vacuum-separated HfO2 (101) slab containing 8 cation planes and constructed from the non-centrosymmetric orthorhombic structure (space group Pca2_1), polar axis along c, each face with 1 extra O in peroxide form per 36 Å² surface cell
functional: r2SCAN+rVV10
remark: not checked against measurements; it may have no barrier to the lower form; only metastable
vacuum level difference between the polar faces (positive minus negative): -2.94 eV

vacuum-separated Hf0.5Zr0.5O2 (001) slab containing 4 cation planes and constructed from the non-centrosymmetric orthorhombic structure (space group Pca2_1), polar axis along c, alternating Hf and Zr planes, 2 H2O adsorbed per 26 Å² surface cell on each side
functional: LDA on r2SCAN+rVV10 geometries
remark: not checked against measurements; it may have no barrier to the lower form; sensitive to the arrangement of H; only metastable
vacuum level difference between the polar faces (positive minus negative): -0.46 eV

a free-standing (011) film of 8 cation layers cut from polar orthorhombic (Pca21) ZrO2, polar axis c, with 1 × (O replaced by N on the positive face and O replaced by F on the negative face) per 38 Å² cell
functional: r2SCAN+rVV10
remark: not checked against measurements
vacuum level difference between the polar faces (positive minus negative): -0.20 eV